formula	symmetry	system	method	remark	result
orthorhombic PtSi	Pnma	(201) face, outer planes as cut: Pt/Si/Pt/Si at depths of 0.0/0.1/0.3/0.6 Å, axes: 5.7 × 3.6 × 6.0 Å	RPBE//rev-vdW-DF2	not checked against measurements	specific surface energy 1.1 J/m2
a free-standing (-111) film of 5 cation layers cut from monoclinic (P21/c) Hf0.5Zr0.5O2	-	Hf and Zr in alternate planes, with 5 H2O taken up on each face per 44 Å² cell	one-shot HSE06 on r2SCAN+rVV10 orbitals and geometries	the same calculation in r2SCAN+rVV10 missed its lab check	specific surface energy (mean of both faces, relative to the crystal and free H2O at 0 K) -0.5 J/m2; energy of adsorption on the initially bare film, per H2O (negative when energetically favoured) -0.868 eV
polar o-phase (Pca21) ZrO2 (100) film with 6 layers of metal ions and vacuum on both sides	-	polar along c, each face carrying 2 HF per 26 Å² surface cell	one-shot HSE06 on r2SCAN+rVV10 orbitals and geometries	not checked against measurements	specific surface energy (mean of both faces, relative to the crystal and free HF at 0 K) -0.8 J/m2; energy with respect to the bulk monoclinic (P21/c) phase and isolated HF at 0 K -149.6 meV per cation; energy of the parent bulk crystal relative to the bulk monoclinic (P21/c) phase 62.4 meV per cation; energy of adsorption on the initially bare film, per HF (negative when energetically favoured) -1.738 eV
substrate-free HfO2 film 8 cation layers thick, cut parallel to the (-101) plane of the monoclinic P21/c crystal	-	2 N substituted for 3 O, 1× per 35 Å² surface cell on each side	HSE06 on r2SCAN+rVV10 geometries	not checked against measurements	specific surface energy (mean of both faces, relative to the crystal and free NH3 and H2O at 0 K) 3.3 J/m2; excess energy over the bulk monoclinic (P21/c) polymorph and free NH3 and H2O molecules at 0 K 895.5 meV per cation; reaction energy ΔE of the bare slab with NH3, giving off H2O, per 3 O removed and 2 N incorporated (ΔE < 0 favourable) 3.987 eV; absolute electrostatic potential energy difference between the vacuum regions on either side of the slab 0.00 eV; IE shift vs. bare film (from bulk E_v, avg. of both faces) -0.03 eV
freestanding rutile-type TiO2 (P42/mnm) nanosheet with (101) faces and a thickness of 6 cation layers	-	2×1 cell, with 2 × (O replaced by 2 F) on each face per 50 Å² cell	r2SCAN on r2SCAN+rVV10 geometries	not checked against measurements	specific surface energy (mean of both faces, relative to the crystal and free HF and H2O at 0 K) -0.1 J/m2; oxygen-to-fluorine substitution energy of the bare film per O replaced by 2 F (reactant HF, byproduct H2O, negative if favorable) -2.065 eV; absolute electrostatic potential energy difference between the vacuum regions on either side of the slab 0.00 eV
hexagonal WAl5	P6322	(10-12) face, outer planes as cut: Al2/AlW/Al2/Al2 at depths of 0.0/0.5/1.0/1.5 Å	rev-vdW-DF2	not checked against measurements	specific surface energy (at mid-range chemical potentials) 2.1 J/m2; specific surface energy (Al-poor limit) 2.1 J/m2; specific surface energy (Al-rich limit) 2.0 J/m2
orthorhombic ZrSi2	Cmcm	(010) face, outer planes as cut: Si/Zr/Si2/Zr at depths of 0.0/0.8/2.9/5.0 Å, axes: 3.7 × 14.8 × 3.7 Å	optB88-vdW//rev-vdW-DF2	not checked against measurements	specific surface energy 1.8 J/m2
6-cation-layer free-standing (0001) slab of hexagonal wurtzite GaN (P63mc)	-	(2×2) surface cell, NH2⁻ on the positive face and H⁺ on the negative face, 3 of each added per 35 Å²	LDA on r2SCAN+rVV10 geometries	not checked against measurements	specific surface energy (mean of both faces, relative to the crystal and free NH3 at 0 K) 0.3 J/m2; energy relative to bulk wurtzite (P63mc) and isolated NH3 at 0 K 56.6 meV per cation; ΔE per surface charge pair added by NH3 uptake, vs. the bare slab (negative if favorable) -4.259 eV